| Crystal | Space group | Theory | Result |
|---|---|---|---|
| NbICl3 | Immm | r2SCAN+rVV10 | mean electron mass 3.20 m_e |
| Rb2BaP2O6 | C2/m | DFT (r2SCAN) | mean Bader charge (Rb) 0.88 e; mean Bader charge (Ba) 1.68 e; mean Bader charge (P) 3.02 e; mean Bader charge (O) -1.58 e |
| CuSi2P3 | Imm2 | DFT (r2SCAN) | resistivity times mean free path along worst axis 809 ×10⁻¹⁶ Ω m² |
| Hf3Au | Pm-3n | DFT (r2SCAN) | unscreened plasma energy of free electrons 3.85 eV; lowest plasmon 15.90 eV; plasmonic quality −ε1/ε2 at 633 nm 0.26; sunlight absorbed by an opaque piece 36 %; daylight through a 10 nm film 16 %; mean interband ε2 from 800 to 2500 nm 40 |
| Cs2NaSbBr6 | Fm-3m | r2SCAN+rVV10 | field gradient Vzz (Cs) 0.00 ×10²¹ V/m²; field gradient Vzz (Na) 0.00 ×10²¹ V/m²; field gradient Vzz (Sb) 0.00 ×10²¹ V/m²; field gradient Vzz (Br) 23.4 ×10²¹ V/m²; field gradient's asymmetry (Br) 0.00; quadrupole coupling size (Br) 175 MHz |
| InMoO4F | C2/m | DFT (r2SCAN) | electron mass (along b) 1.7 m_e; electron mass (at 6° from [101]) 5.5 m_e; electron mass (at 11° from [10−1]) 7.0 m_e |
| BaAcPSe | R3m | r2SCAN+rVV10 | volume 33.6 Å³/atom |
| Ca2Pd3Bi2 | C2/m | DFT (r2SCAN) | elastic constant (C11) 82.5 GPa; elastic constant (C12) 65.0 GPa; elastic constant (C13) 46.4 GPa; elastic constant (C22) 94.0 GPa; elastic constant (C23) 57.9 GPa; elastic constant (C33) 124 GPa |